Computed values

| Formula | Symmetry | System | Method | Result |
|---|---|---|---|---|
| TiSn2TaS8 | #10 | - | rev-vdW-DF2 | DOS within ~0.4 eV of EF 0.258 states/eV per atom |
| ScPdSi | #157 | Ta on the Sc site (TaSc), 1 in 9 | HSE06 | DOS within ~0.4 eV of EF 0.375 states/eV per atom |
| Ta2NbNi3Al6 | Cm | - | HSE06 | DOS within ~0.4 eV of EF 0.456 states/eV per atom |
| GdPt2Si2 | P4/nmm | - | r²SCAN | DOS within ~0.4 eV of EF 0.428 states/eV per atom; spin polarization ratio near the Fermi energy -2.96 %; maximum site-projected spin moment 7.126 μB |